Calculated properties

Task: estimate the r2SCAN+rVV10 result for monoclinic ZnSiP (Cm, No. 8).
Answer: average phonon frequency ⟨ω⟩ 254 cm⁻¹, Debye temperature θD from the average phonon frequency 487 K, largest phonon band gap 0 cm⁻¹, zero-point energy 47.2 meV/atom and isochoric specific heat capacity (298 K) 0.517 J/(g K)

Q: What does r2SCAN+rVV10 give for MgZnTe2 (I-42d)?
A: The average Mg vibrational frequency ωav is 232 cm⁻¹, the average Zn vibrational frequency ωav is 135 cm⁻¹ and the average Te vibrational frequency ωav is 105 cm⁻¹.

Q: What does r²SCAN give for AgO (P21/c)?
A: The average phonon frequency ⟨ω⟩ is 272 cm⁻¹, the Debye temperature θD from the average phonon frequency is 522 K, the largest phonon band gap is 0 cm⁻¹, the zero-point energy is 50.6 meV/atom and the isochoric specific heat capacity (298 K) is 0.336 J/(g K).

Task: estimate the r²SCAN result for orthorhombic SrLu₂O₄ (Cmcm, No. 63).
Answer: average Sr vibrational frequency ωav 149 cm⁻¹, average Lu vibrational frequency ωav 138 cm⁻¹ and average O vibrational frequency ωav 391 cm⁻¹

Q: What does r²SCAN give for tetragonal Sr₅Au₂O₈ (I4/mmm, No. 139)?
A: The average Sr vibrational frequency ωav is 137 cm⁻¹, the average Au vibrational frequency ωav is 149 cm⁻¹ and the average O vibrational frequency ωav is 380 cm⁻¹.

Task: estimate the r2SCAN+rVV10 result for rhombohedral MnPt₃Se₈ (R-3m, No. 166).
Answer: average phonon frequency ⟨ω⟩ 164 cm⁻¹, Debye temperature θD from the average phonon frequency 315 K, largest phonon band gap 22 cm⁻¹, zero-point energy 30.6 meV/atom and isochoric specific heat capacity (298 K) 0.222 J/(g K)

Task: estimate the r²SCAN result for orthorhombic AuP (Imma, No. 74).
Answer: average Au vibrational frequency ωav 77 cm⁻¹ and average P vibrational frequency ωav 361 cm⁻¹

Q: What does r²SCAN give for rhombohedral perovskite BiAlO₃?
A: The average Bi vibrational frequency ωav is 101 cm⁻¹, the average Al vibrational frequency ωav is 401 cm⁻¹ and the average O vibrational frequency ωav is 431 cm⁻¹.

Task: estimate the r2SCAN+U result for cubic MgCoCr₄O₈ (F-43m, No. 216).
Answer: average Mg vibrational frequency ωav 350 cm⁻¹, average Co vibrational frequency ωav 216 cm⁻¹, average Cr vibrational frequency ωav 324 cm⁻¹ and average O vibrational frequency ωav 491 cm⁻¹

Task: estimate the r²SCAN result for orthorhombic BaLaCuS₃ (Pnma, No. 62).
Answer: average Ba vibrational frequency ωav 94 cm⁻¹, average La vibrational frequency ωav 105 cm⁻¹, average Cu vibrational frequency ωav 111 cm⁻¹ and average S vibrational frequency ωav 217 cm⁻¹

Q: What does r2SCAN+U give for orthorhombic MgMn₂O₄ (Imma, No. 74)?
A: The average Mg vibrational frequency ωav is 352 cm⁻¹, the average Mn vibrational frequency ωav is 273 cm⁻¹ and the average O vibrational frequency ωav is 458 cm⁻¹.

Q: What does r²SCAN give for tetragonal CuFe₂InSe₄ (I-42m, No. 121)?
A: The average phonon frequency ⟨ω⟩ is 147 cm⁻¹, the Debye temperature θD from the average phonon frequency is 282 K, the largest phonon band gap is 9 cm⁻¹, the zero-point energy is 27.3 meV/atom and the isochoric specific heat capacity (298 K) is 0.313 J/(g K).

Task: estimate the r²SCAN result for CaRh2O4 (Fd-3m).
Answer: average Ca vibrational frequency ωav 231 cm⁻¹, average Rh vibrational frequency ωav 248 cm⁻¹ and average O vibrational frequency ωav 472 cm⁻¹

Q: What does r2SCAN+U give for hexagonal Ba₃Fe₂RhO₉ (P6₃mc, No. 186)?
A: The average phonon frequency ⟨ω⟩ is 292 cm⁻¹, the Debye temperature θD from the average phonon frequency is 561 K, the largest phonon band gap is 56 cm⁻¹, the zero-point energy is 54.4 meV/atom and the isochoric specific heat capacity (298 K) is 0.401 J/(g K).

Task: estimate the r²SCAN result for anti-CdI2-type Ti₂O.
Answer: average Ti vibrational frequency ωav 258 cm⁻¹ and average O vibrational frequency ωav 418 cm⁻¹

Q: What does r²SCAN give for monoclinic GaTaO₄ (C2/m, No. 12)?
A: The average Ga vibrational frequency ωav is 227 cm⁻¹, the average Ta vibrational frequency ωav is 195 cm⁻¹ and the average O vibrational frequency ωav is 469 cm⁻¹.